O* on Co/Si-terminated CoSi(100) with 3.4 CO* per nm², A = 1.17 nm² by optB88-vdW//rev-vdW-DF2 (remark: the same calculation in rev-vdW-DF2 missed its lab check on clean surfaces) => formation energy (against H2O(g) and H2(g)) -0.58 eV, change in adsorption energy from the clean surface (positive if weaker) 0.00 eV
am-InGaZnO₄ with a surface OH concentration of 6.9 per nm², Ti atom (in Cl2HOTi; bonded to O and 2 Cl, and to 2 O of the surface) of the adsorbed product of the step O-TiCl3* + H2O → O-TiCl2(OH)* + HCl (earlier: TiCl4 binds at O-H and loses Cl as HCl), surface concentration Γ = 0.86 nm⁻² by PBEsol ΔSCF on r2SCAN+rVV10 geometries (remark: not checked against measurements; one small patch, and a learned potential made the glass; the surface is metastable, as it has a lower form; the product may have lower forms; less sure, as electrons probably drifted into a level that the hole pulls down; less sure for a transition metal in a compound) => core-level Ti 2p3/2 binding-energy shift (relative to Ti bonded to 4 Cl in gaseous TiCl4) -2.29 eV
aqueous cleavage of the Sn-O bond of Sn(CH3)(OH)2-OSn(OH)2CH3 (a cluster model of a tin-oxo resist) by Cl⁻, 1 M etchant, 3 more waters treated explicitly, bond from the metal to the incoming group forms first by ωB97M-V/C-PCM//B3LYP-D4 (remark: this method missed its lab check; the metal has fewer neighbors than in many solids, so may react far more easily than its film; the metal may hold too few waters; ωB97M-V's barriers on metals are below measured ones; forms with a further bridge, which can be much lower, were left out) => Gibbs energy barrier at 25 °C (largest rise from the reactants or any minimum reached first) 31.4 kJ/mol, log10 of the Eyring rate per bond in s⁻¹ (25 °C, 1 mol/L of etchant) 7.3
indium gallium oxide (amorphous, 1 In per 5 Ga), O atom (bonded to 3 Ga at 1.82 to 1.89 Å), defect-free, melt-quenched sample 6 by r2SCAN (remark: such values missed their lab check; a learned potential made the glass) => quadrupole coupling C_Q of ¹⁷O 5.20 MHz, field-gradient asymmetry η 0.59
atomic Al adsorbed on Al/Rh-terminated RhAl(110) precovered with 4.9 AlCl per nm², A = 1.01 nm² by r2SCAN+rVV10//rev-vdW-DF2 (remark: the same calculation in rev-vdW-DF2 missed its lab check on clean surfaces) => formation energy (against Al(s)) -0.19 eV, change in adsorption energy from the clean surface (positive if weaker) 0.36 eV
aqueous [Ti(C6H4O2)2(OH)(H2O)]⁻, octahedral, singlet, ligand bound by 4 phenolic O; ligand, in any protonation state: catecholate by B3LYP-D4/C-PCM with 12 explicit outer waters => mean bond length from Ti to the ligand's phenolic O 1.987 Å, mean bond length from Ti to hydroxide 1.838 Å, mean bond length from Ti to water 2.085 Å, number of hydrogen bonds donated to the outer waters 3, number of hydrogen bonds accepted from the outer waters 6
rearranged model of OH-containing a-SiO₂ with HF adsorbed at an areal density of 2.8 nm⁻², removal of one surface atom as H2O(g), cell area 1.45 nm² by r2SCAN+rVV10 (remark: not checked against measurements; a rebuilt layer, which a real surface needn't reach; an upper bound; one patch of a glass that a learned potential made) => removal energy (at the easiest site found, with any ligands taken from the surface) 0.72 eV
second transition state in the aqueous cleavage of the In-O bond of In(OH)2(H2O)-OSi(OH)3 (a cluster model of a silicate of In) by HF2⁻, 3 further explicit waters, etchant at 1 mol/L, a path on which the metal first binds the new group; at this point: In-F forms by ωB97M-V/SMD//B3LYP-D4 => In-O Wiberg bond order (bond to the leaving group) 0.45, intrinsic atomic orbital charge on the central In 1.55 e, intrinsic atomic orbital charge on the leaving O -1.05 e, In-F Wiberg bond order (forming bond) 0.15
near-interface V_As in a pseudomorphic In₀.₅Al₀.₅As/In₀.₅Ga₀.₅As(001) heterostructure, depth in In₀.₅Ga₀.₅As = 6.6 Å relative to interface 1, first-shell neighbours 2×Ga, 2×In by TASK (remark: one site in one model; a metastable level in HSE06; the same calculation in HSE06 missed its lab check) => transition level above valence band of In0.5Ga0.5As (+1/0) 0.69 eV
hydroxylated m-ZrO₂(001) (7.5 μ-OH per nm²), band of the bend of OH bonded to two Zr (the higher in wavenumber of 2 such; 3 modes per cell) at the reacting site after the step O-H* + SiMe3(NMe2) → O-SiMe3* + HNMe2, simulation cell of 1.1 nm² by rev-vdW-DF2 (remark: not checked against measurements; the product may have lower forms) => infrared intensity (per cell, field normal to the surface) 2.9 km/mol
zinc-blende ZnS, P(S) defect, charge +3, atom: P with 2 S at 2.17 to 2.18 Å and 2 Zn at 2.35 to 2.47 Å, part of the defect by r2SCAN ΔSCF (remark: such values missed their lab check, which had only other elements) => core-level P 2p binding-energy shift (relative to P on S's site at charge -1) 4.62 eV, initial-state part of the P 2p shift (relative to P on S's site at charge -1) 4.57 eV, final-state (screening) part of the P 2p shift (relative to P on S's site at charge -1) 0.05 eV
trivalent Si center back-bonded to two Si atoms and one O atom near the Si(001)/HfSiO₄ interface, 0.7 Å into the Si from interface 1, the upper (001) face of Si against HfSiO4, total charge 0, reaction: Si-H + H′2 → Si-H′ + HH′ by r2SCAN (remark: one path at one site in one model; the products have a lower arrangement; only H's modes are counted; the same calculation in HSE06 missed its lab check) => zero-point correction to the forward barrier (with hydrogen) -0.020 eV, zero-point correction to the forward barrier (with deuterium) -0.014 eV, zero-point correction to the reverse barrier (with hydrogen) -0.062 eV, zero-point correction to the reverse barrier (with deuterium) -0.044 eV, zero-point correction to the reaction energy (with hydrogen) 0.042 eV, zero-point correction to the reaction energy (with deuterium) 0.030 eV